Simulation summary

rhombohedral GeSb2S2Te2 in R3m; PBEsol (remark: doubtful: it includes the strain energy of another functional's geometry); energy of formation -0.16 eV/atom
MgZnGaAl3O8 in R3m; PBE (remark: doubtful: it includes the strain energy of another functional's geometry); energy of formation -2.54 eV/atom
trigonal ordered ZnS0.5Se0.5(11-20) surface in P3m1, 7.9 Å film; PBE; electron affinity 3.69 eV
trigonal SnHgSe3 in P3m1, two-dimensional (2D) nanosheet, 2 layers; PBEsol+D3 (remark: doubtful); work function 5.93 eV
monoclinic ordered K1.5Na0.5Ag4S3 in Cm; r²SCAN; mean electron mass 0.23 m_e
orthorhombic Si2CGe in Pmm2, N replacing C, 1 in 8; vdW-DF-cx; density of states within about 0.4 eV of the Fermi level 0.212 states/eV per atom
orthorhombic WIrO5(110) surface in Amm2, 6.8 Å film; PBE; work function 6.49 eV
InGaNAs in I212121, Al substituting for In, 1 in 8; PBE; calculated gap between filled and empty levels 0.000 eV
SnSi3 in P3m1, (11-20) surface, 8.0 Å film, hydrogen-capped; PET-OMat-S (machine-learned potential); surface energy relative to the bulk and H2 molecules 0.034 J/m²
tetragonal Fe2VTi(110) surface in P4/mmm, 8.1 Å film; PBEsol (remark: doubtful); surface energy 2.56 J/m2
RbC8 in P6/mmm, (10-10) surface, 17.2 Å film; PBE; mean distance to the nearest neighbour 1.615 Å; distance between the film's outermost nuclei 18.21 Å; shortest distance between two atoms 1.430 Å
γ-Ge3N4 in Fd-3m, C replacing N, 12.5% C; PBEsol; calculated widest gap near the Fermi level 0.998 eV; calculated gap between filled and empty levels 0.000 eV
CdS, film, in (11-20) orientation,, about 8 Å thick; PBE; electron affinity 4.28 eV
tetragonal Ti3Pb2SrO9 in P4mm, vanadium replacing Ti (site 1 of 3), 16.7% V; PBEsol+U; net spin moment of the cell 1 μB; largest spin moment on one atom 0.948 μB
moissanite-6H (SiC), neutral antisite C on the Si sublattice (site 3 of 3), 48-atom cell, C-rich; PBEsol; defect formation energy 3.24 eV
As2Se3, sheet; HSE06@PBE; calculated widest gap near the Fermi level 2.142 eV; calculated gap between filled and empty levels 2.142 eV
HfTiN2Cl2 in P21/m, sheet, 1 layer; vdW-DF-cx; electron affinity 5.30 eV
orthorhombic NbTa2Si6 in C222; PBE (remark: doubtful: it includes the strain energy of another functional's geometry); energy of formation -0.48 eV/atom
β-Si3N4 in P63/m, neutral Si vacancy, 42-atom cell; optB88-vdW (remark: doubtful: the moment doesn't fit the electron count, so bands are partly filled on this k-mesh); net spin moment of the cell 3.758 μB; largest spin moment on one atom 0.853 μB
C54 TiSi2(010) surface in Fddd, 6.1 Å film; PBE; density of states within about 0.2 eV of the Fermi level 0.603 states/eV per atom
tetragonal AlIn5N6 in P-4m2; PBE; calculated gap between filled and empty levels 0.018 eV
monoclinic Sn3S2Se4 in Cm, two-dimensional (2D) nanosheet, 2 layers; PBE+D3(BJ); calculated smallest direct gap 0.731 eV
trigonal ordered GaTe0.25Se0.75 in P3m1, Si replacing Ga (site 4 of 4), 25% Si; PBE+D3 (remark: doubtful); net spin moment of the cell 0.010 μB; largest spin moment on one atom 0.006 μB
InN, film, in (110) orientation,, about 11 Å thick, with Ga for the outermost In; PBE0@PBE; calculated smallest direct gap 1.459 eV